## Pb$_2$SeTe (space group C2/m, #12), (010) slab, film thickness 17.8 Å
HISS results
electron affinity (EA): 3.81 eV

## PuGa$_2$ (space group Fd$\bar{3}$m, #227)
DFT-LDA results
magnetic moment per atom: 1.81 μ_B/atom

## ZrAlNb$_2$C$_3$ (space group Cm, #8)
PET-OMAD-S (machine-learned potential) results
aggregate shear-wave velocity V$_S$: 4.019 km/s
Θ$_D$ (elastic): 570.8 K

## FrCdCl$_3$ (space group P6$_3$/mmc, #194), Se at the Cl position ($\mathrm{Se_{Cl}}$), 1 in every 18 substituted
HSE06 hybrid DFT results
theoretical largest eigenvalue gap in the neighborhood of the Fermi level: 2.422 eV
theoretical HOMO-LUMO energy gap ΔE$_{HL}$: 1.707 eV
net spin magnetization integrated over the cell: 1 Bohr magnetons
maximum local spin moment: 0.544 Bohr magnetons

## LiSr$_4$Ta$_2$NbO$_{12}$ (space group I4/mmm, #139)
r2SCAN meta-GGA results
remark: doubtful: the cell and its end members may not have kept one structure
excess enthalpy over a mechanical mixture of Im$\bar{3}$m LiSr$_4$Ta$_3$O$_{12}$ and Im$\bar{3}$m LiSr$_4$Nb$_3$O$_{12}$: -0.306 meV atom⁻¹

## MoP, (110) film, about 8 Å thick, with N for the outermost P
PBEsol+DMFT results
largest long-lived d-shell local moment in the paramagnetic state: 0.603 Bohr magnetons
max. instantaneous d moment: 1.916 Bohr magnetons
quasiparticle mass renormalisation: 1.400

## potassium chromium disulfide (KCrS$_2$) (space group R3m, #160), neutral O interstitial defect ($\mathrm{O_{i}}$), relative to the pure elements, supercell of 28 atoms
GGA-PBEsol results
defect formation enthalpy ΔH$_f$: -1.25 eV

## HfZr$_3$Zn$_8$ (space group P3m1, #156)
DFT-LDA results
N(E) within ~0.4 eV of E$_F$: 0.974 states/eV per atom

## Mn$_2$FeGaC (space group P2/m, #10), Ge at the C position ($\mathrm{Ge_{C}}$), 1 in every 6 substituted
N12 results
remark: doubtful: the result may owe much to the strain of another method's geometry
N(E) within ~0.4 eV of E$_F$: 0.926 states/eV per atom
spin polarization ratio near the Fermi energy: -28.02 %
net spin magnetization integrated over the cell: 35.79 Bohr magnetons
maximum local spin moment: 2.881 Bohr magnetons

## LaSnSe (space group P4/nmm, #129), (100) slab, film thickness 12.5 Å
DFT-LDA results
work function Φ: 4.11 eV

## CoAu$_3$Al$_6$ (space group P3m1, #156), Cd at the Au position ($\mathrm{Cd_{Au}}$) (next to 7 Al), 1 in every 12 substituted
MS2 results
remark: doubtful: it includes the strain energy of another functional's geometry
ΔE$_{sub}$: 2.05 eV

## Hf$_2$ZrC$_3$ (space group P$\bar{1}$, #2), W at the Zr position ($\mathrm{W_{Zr}}$), 1 in every 4 substituted
vdW-DF2 results
N(E) within ~0.4 eV of E$_F$: 0.193 states/eV per atom